First-principles data

Calculations on PdGeSe4 [P2/m] with DFT-LDA (remark: doubtful: it includes the strain energy of another functional's geometry) yield a ΔEf of -0.24 eV/atom.
Calculations on Pt2Ni3Si4 [P3m1] with r²SCAN+rVV10 yield a ΔEf of -0.35 eV/atom.